First-principles data

| crystal | symmetry | case | experimental value | functional | remark | result |
|---|---|---|---|---|---|---|
| LiSr2CuO4 | P4/mmm | - | - | SevenNet-l3i5 (machine-learned potential) | - | c44 40.75 GPa; ν_VRH 0.238; vL (polycrystal) 5.599 km/s; transverse wave speed cT in a polycrystalline solid 3.282 km/s; Debye temperature derived from elastic moduli 455.1 K |
| Ti4ZnRh | P4/nmm | at 8 GPa | - | r²SCAN | - | a 3.007 angstrom; c-axis lattice parameter 19.80 angstrom; mass per unit volume 6.675 g cm⁻³; average nearest-neighbour interatomic distance 2.666 angstrom; minimum first-shell distance around Rh 2.644 angstrom; longest center-to-vertex distance in the Rh coordination polyhedron 2.644 angstrom |
| Ag3CuSe2 | R32 | - | - | HSE | doubtful: it includes the strain energy of another functional's geometry | ΔHf -0.18 eV atom⁻¹ |
| 2H-lead iodide | - | - | band gap = 2.32 eV (hexagonal, 298 K) | rev-vdW-DF2 | - | calculated band gap 2.12 eV |
| NbMo | Pm-3m | - | - | HSE12s | - | electronic density of states near the Fermi level (within about 0.2 eV) 0.521 states/eV per atom; average Fermi velocity 9.215 10⁵ m/s; Hill-averaged shear modulus GH 61.04 GPa; VRH Young's modulus 168.8 GPa; c11 417.2 GPa; c12 150.9 GPa |
| SrCuSb | P6_3/mmc | - | - | PET-MAD-S 1.6 (machine-learned potential) | - | atomic volume 26.1 Å³ per atom |
| C5H3BrN2Te2 | P1 | under 4 GPa | - | r2SCAN+D3(BJ) | - | mh* (harmonic average over directions) 0.406 m0 |
| VMn3Se6 | R-3 | - | - | GGA-PBEsol | - | magnetic moment per atom 0.91 μB per atom |
| CuCr5Se8 | F-43m | - | - | r²SCAN | - | atomic volume 20.6 Å³ per atom |
| Mg3Al2SiO8 | Cm | biaxial ε∥ = +1%, (010) plane | - | GGA-PBEsol | - | average electron effective mass 0.35 m0 |
| Sc2MgGeO5 | P3m1 | - | - | rev-vdW-DF2 | - | photon energy at which the absorption coefficient reaches 10 μm⁻¹ 2.745 eV; R at 589 nm 19.42 %; real part of the complex refractive index at 589 nm 2.576; extinction coefficient k at 589 nm 0.000; real part of the complex refractive index at 193 nm 2.158; extinction coefficient k at 193 nm 1.779 |
| MgMoF6 | P-31c | - | - | GGA-PBEsol | - | B0 28 GPa |
| Co2Al3 | I4/mmm | under 1.5 GPa | - | GGA-PBEsol | - | electronic density of states near the Fermi level (within about 0.2 eV) 0.461 states/eV per atom; spin polarisation in the vicinity of the Fermi level -1.00 %; maximum spin magnetic moment on a single atom 0.534 Bohr magnetons; magnetocrystalline anisotropy energy (positive for an easy axis) 0.009 meV per atom; MAE density (easy axis if positive) 0.124 MJ/m³; orbital contribution to the magnetic moment of the most magnetic element 0.024 Bohr magnetons |
| RbBaAs | P-62m | - | - | r²SCAN | without LO-TO splitting | highest optical phonon frequency at Γ 155 cm⁻¹ |
| RbHg2AlTe4 | I222 | - | - | MGGAC | - | calculated lowest direct band-gap energy E_dir 2.121 eV |
| PdZrF6 | R-3 | at 4.5 GPa | - | GGA-PBEsol | - | electronic density of states near the Fermi level (within about 0.2 eV) 1.051 states/eV per atom |
| Pt3Cu2Al | Cmmm | - | - | r²SCAN | - | electronic density of states near the Fermi level (within about 0.4 eV) 0.343 states/eV per atom; Hill-averaged shear modulus GH 70.23 GPa; VRH Young's modulus 189.8 GPa; ν_VRH 0.351; vL (polycrystal) 4.518 km/s; transverse wave speed cT in a polycrystalline solid 2.165 km/s |
| V5Pd | P4/mmm | +0.8% biaxial strain in the (001) plane | - | CHGNet 0.3.0 (machine-learned potential) | - | atomic volume 13.9 Å³ per atom |
| GeBi3O7 | C222_1 | - | - | MACE-MPA-0 (machine-learned potential) | - | minimum optical phonon frequency ω_min at the Γ point (imaginary modes negative) 16.63 cm⁻¹ |
| Ir6GaAl5 | Cmmm | - | - | r²SCAN | - | atomic volume 13.5 Å³ per atom |
| C6H14Cl2N2O2Zn | P-1 | - | - | RS-DDH | - | calculated lowest direct band-gap energy E_dir 7.667 eV |
| Fe3Co4Ni3 | P3m1 | - | - | r²SCAN | - | ΔHf 0.03 eV atom⁻¹ |
| Ti5Co4Ag | P4/mmm | +1.5% strain along the [110] axis, no transverse cell relaxation | - | GGA-PBEsol | - | electronic density of states near the Fermi level (within about 0.2 eV) 1.181 states/eV per atom; maximum spin magnetic moment on a single atom 0.632 Bohr magnetons; E(ε) − E(0) 1.789 meV per atom; longitudinal stress in uniaxial tension (+) or compression (−) 3.392 GPa |
| hexagonal MnNiSi | - | under 6 GPa | - | LDA | - | calculated band gap 0.00 eV |